intermetallic VPt5Ni6 (Immm, orthorhombic) / PET-OMat-S (machine-learned potential) / Voigt–Reuss–Hill shear modulus 84.68 GPa / Young's modulus (Voigt–Reuss–Hill average) 224.7 GPa / Poisson's ratio from the Hill-averaged bulk and shear moduli 0.327 / longitudinal sound speed in the polycrystalline material 4.739 km/s / aggregate shear-wave velocity V_S 2.405 km/s / Debye temperature Θ_D from the average sound velocity 341.0 K
intermetallic Ti4ZnGa11 (P4mm, tetragonal) / SevenNet-l3i5 (machine-learned potential) / Voigt–Reuss–Hill shear modulus 25.39 GPa / Young's modulus (Voigt–Reuss–Hill average) 70.36 GPa / single-crystal elastic constant C11 136.1 GPa / single-crystal elastic constant C12 95.22 GPa / single-crystal elastic constant C13 80.44 GPa / single-crystal elastic constant C33 141.2 GPa
ZrTiI4 (Cm) / MACE-MPA-0+D3(BJ) (machine-learned potential) / Voigt–Reuss–Hill shear modulus 12.07 GPa / Young's modulus (Voigt–Reuss–Hill average) 30.60 GPa / Poisson's ratio from the Hill-averaged bulk and shear moduli 0.268
scandium zinc nitride (Sc3ZnN) (Cmcm, orthorhombic) / MACE-MPA-0 (machine-learned potential) / Voigt–Reuss–Hill shear modulus 52.43 GPa / Young's modulus (Voigt–Reuss–Hill average) 130.4 GPa / Poisson's ratio from the Hill-averaged bulk and shear moduli 0.243 / longitudinal sound speed in the polycrystalline material 6.112 km/s / aggregate shear-wave velocity V_S 3.561 km/s / Debye temperature Θ_D from the average sound velocity 455.5 K
intermetallic YLuAu6 (Pmm2, orthorhombic) / PET-OMat-S (machine-learned potential) / Voigt–Reuss–Hill shear modulus 30.18 GPa / Young's modulus (Voigt–Reuss–Hill average) 82.69 GPa / highest zone-center phonon frequency of the computed cell 170.0 1/cm / mixing energy relative to YAu3 and LuAu3 in the Pmmn structure 2.011 meV per atom / Poisson's ratio from the Hill-averaged bulk and shear moduli 0.370 / longitudinal sound speed in the polycrystalline material 3.104 km/s
intermetallic Co4Pd2PtMn2 (C2/m, monoclinic) / SevenNet-l3i5 (machine-learned potential) / Voigt–Reuss–Hill shear modulus 52.56 GPa / Young's modulus (Voigt–Reuss–Hill average) 141.9 GPa / highest zone-center phonon frequency of the computed cell 283.9 1/cm / Poisson's ratio from the Hill-averaged bulk and shear moduli 0.350 / longitudinal sound speed in the polycrystalline material 4.636 km/s / aggregate shear-wave velocity V_S 2.228 km/s
intermetallic Hf2Sn (I4/mcm, tetragonal) / PET-OMAD-S (machine-learned potential) / Voigt–Reuss–Hill shear modulus 58.03 GPa / Young's modulus (Voigt–Reuss–Hill average) 149.2 GPa / single-crystal elastic constant C11 178.7 GPa / single-crystal elastic constant C12 85.78 GPa / single-crystal elastic constant C13 68.84 GPa / single-crystal elastic constant C33 241.6 GPa
ordered In0.625Ga0.375Se0.75S0.25 (P3m1, trigonal) / rVV10 / Voigt–Reuss–Hill shear modulus 14.72 GPa / Young's modulus (Voigt–Reuss–Hill average) 37.85 GPa / single-crystal elastic constant C11 69.43 GPa / single-crystal elastic constant C12 22.05 GPa / single-crystal elastic constant C13 13.37 GPa
intermetallic ScAgGa (P-62m, hexagonal) / MACE-MPA-0 (machine-learned potential) / Voigt–Reuss–Hill shear modulus 33.15 GPa / Young's modulus (Voigt–Reuss–Hill average) 87.25 GPa / single-crystal elastic constant C11 141.3 GPa / single-crystal elastic constant C12 56.64 GPa / single-crystal elastic constant C13 66.85 GPa / single-crystal elastic constant C33 78.80 GPa
scandium zinc silicide (Sc3Zn4Si2) (P-62m, hexagonal) / MACE-MPA-0 (machine-learned potential) / Voigt–Reuss–Hill shear modulus 60.79 GPa / Young's modulus (Voigt–Reuss–Hill average) 148.1 GPa / single-crystal elastic constant C11 143.3 GPa / single-crystal elastic constant C12 39.55 GPa / single-crystal elastic constant C13 64.99 GPa / single-crystal elastic constant C33 175.0 GPa
ordered Sr0.5Ca0.5UO4 (P2/m, monoclinic) / DFT-PBEsol / Voigt–Reuss–Hill shear modulus 63.09 GPa / Young's modulus (Voigt–Reuss–Hill average) 166.0 GPa / highest zone-center phonon frequency of the computed cell 688.5 1/cm / mixing energy relative to SrUO4 and CaUO4 in the R-3m structure 5.460 meV per atom / Poisson's ratio from the Hill-averaged bulk and shear moduli 0.316 / longitudinal sound speed in the polycrystalline material 5.489 km/s
ordered Hf0.5Ti0.5Ag (P4mm, tetragonal) / PET-OMAD-S (machine-learned potential) / Voigt–Reuss–Hill shear modulus 53.60 GPa / Young's modulus (Voigt–Reuss–Hill average) 140.3 GPa / single-crystal elastic constant C11 159.3 GPa / single-crystal elastic constant C12 117.4 GPa / single-crystal elastic constant C13 97.01 GPa / single-crystal elastic constant C33 159.1 GPa